With RPBE//r2SCAN+rVV10, we obtain for the reaction Zr* + F* + Hacac(g) → Zr(acac)* + HF(g) at the added Zr atom (originally bonded to 6 F) on β-ZrF4(100) with one added ZrF4 unit (1.54 nm² cell) (remark: not checked against measurements) a reaction energy of the ligand's uptake of -0.10 eV.
Calculations on the reaction Sn(CH3)* + F* + CH4(g) → Sn(CH3)2* + HF(g) at a top Sn atom (originally bonded to 5 O and 1 F) on fluorinated rutile SnO2 (110) facet with 9.3 × 10¹⁴ F atoms/cm² (1.29 nm² supercell) with r2SCAN+rVV10 (remark: not checked against measurements; a state may be metastable; sensitive to the slab's thickness) yield a reaction energy of the ligand's uptake of 3.54 eV.
With HSE06-D3(BJ)//r2SCAN+rVV10, we obtain for the reaction Al(NH3)* + NH3(g) → Al(NH3)2* at a top Al atom (originally bonded to 2 O and 2 F) on F-covered amorphous Al2O3 (7.2 F atoms/nm²) (1.11 nm² supercell) (remark: not checked against measurements; a state may be metastable; one patch of a glass that a learned potential made; the surface is metastable, as it has a lower form) a reaction energy of the ligand's uptake of -1.22 eV.
With ωB97M-V//r2SCAN+rVV10, we obtain for the reaction In(acac)2* + Hacac(g) → In(acac)3* + H* (on O) at a top In atom (originally bonded to 5 O) on bare bixbyite-type In2O3(111) (1.78 nm² supercell) (remark: not checked against measurements; a state may be metastable; crowded by its periodic images) a reaction energy of the ligand's uptake of -1.21 eV.
With HSE06-D3(BJ)//r2SCAN+rVV10, we obtain for the reaction Al* + pyridine(g) → Al(py)* (py = pyridine) at a top Al atom (originally bonded to 5 F) on α-AlF3(01-12) at its fivefold site (1.92 nm² cell) (remark: not checked against measurements) a reaction energy of the ligand's uptake of -2.14 eV.
With RPBE//r2SCAN+rVV10, we obtain for the reaction Co(CO)* + CO(g) → Co(CO)2* at the added Co atom (originally bonded to 3 Co) on (0001) surface of cobalt with one adatom (1.31 nm² supercell) (remark: not checked against measurements; a state may be metastable) a reaction energy of the ligand's uptake of -1.30 eV.
Calculations on the reaction Hf* + F* + SiBr4(g) → HfBr* + SiFBr3(g) at a top Hf atom (originally bonded to 6 F) on amorphous form of HfOF2 (1.39 nm² supercell) with r2SCAN+rVV10 (remark: not checked against measurements; one site of one small amorphous model) yield a reaction energy of the ligand's uptake of -0.27 eV.
Calculations on the reaction Zn(C2H5)* + F* + Zn(C2H5)2(g) → Zn(C2H5)2* + ZnF(C2H5)(g) at a top Zn atom (originally bonded to 5 F) on ZnF2(110) facet (1.65 nm² supercell) with RPBE//r2SCAN+rVV10 (remark: not checked against measurements; a state may be metastable) yield a reaction energy of the ligand's uptake of 0.72 eV.
Calculations on the reaction Cu* + Cl* + NH3(g) → Cu(NH2)* + HCl(g) at a top Cu atom (originally bonded to 3 Cl) on CuCl(110) (1.60 nm² cell) with HSE06-D3(BJ)//r2SCAN+rVV10 (remark: not checked against measurements; the whole slab distorted, so it may not be the real surface) yield a reaction energy of the ligand's uptake of 0.97 eV.
Calculations on the reaction GaCl* + F* + SiCl4(g) → GaCl2* + SiFCl3(g) at a top Ga atom (originally bonded to 6 F) on GaF3(01-12) surface at a six-coordinate site (2.01 nm² supercell) with HSE06-D3(BJ)//r2SCAN+rVV10 (remark: not checked against measurements; a state may be metastable) yield a reaction energy of the ligand's uptake of -0.30 eV.
Calculations on the reaction InH2* + F* + SiH4(g) → InH3* + SiH3F(g) at a top In atom (originally bonded to 6 F) on InF3(01-12) facet (1.17 nm² supercell) with r2SCAN+rVV10 (remark: not checked against measurements; a state may be metastable) yield a reaction energy of the ligand's uptake of 0.02 eV.
With ωB97M-V//r2SCAN+rVV10, we obtain for the reaction Zr(acac)3* + F* + Sn(acac)2(g) → Zr(acac)4* + SnF(acac)(g) at a top Zr atom (originally bonded to 6 F) on β-ZrF4(100) (1.54 nm² cell) (remark: not checked against measurements; a state may be metastable; crowded by its periodic images) a reaction energy of the ligand's uptake of 0.49 eV.
With r2SCAN+rVV10, we obtain for the reaction Y* + F* + Sn(acac)2(g) → Y(acac)* + SnF(acac)(g) at a top Y atom (originally bonded to 3 O and 3 F) on F-terminated bixbyite Y2O3(111) (3.1 F nm⁻²) (1.94 nm² supercell) (remark: not checked against measurements; a state may be metastable) a reaction energy of the ligand's uptake of 0.06 eV.
Calculations on the reaction Hf(CH3)* + Cl* + CH4(g) → Hf(CH3)2* + HCl(g) at a top Hf atom (originally bonded to 4 O and 3 Cl) on chlorinated m-HfO2(-111) with 9.2 Cl/nm² (1.31 nm² supercell) with RPBE//r2SCAN+rVV10 (remark: not checked against measurements; includes the strain of a crowded layer; may include a rearrangement of the surface) yield a reaction energy of the ligand's uptake of 2.09 eV.
With RPBE//r2SCAN+rVV10, we obtain for the reaction Ni* + CO(g) → Ni(CO)* at the added Ni atom (originally bonded to 4 Cl) on NiCl2(10-14) with one added NiCl2 unit (1.44 nm² cell) (remark: not checked against measurements; another spin state is close in energy; its electronic state is in doubt) a reaction energy of the ligand's uptake of -0.70 eV.
Calculations on the reaction Ga(CF3COO)2* + CF3COOH(g) → Ga(CF3COO)3* + H* (on O) at a top Ga atom (originally bonded to 3 O) on bare β-Ga2O3(010) (1.37 nm² cell) with ωB97M-V//r2SCAN+rVV10 (remark: not checked against measurements; a state may be metastable; crowded by its periodic images; the surface is metastable, as it has a lower form) yield a reaction energy of the ligand's uptake of -2.00 eV.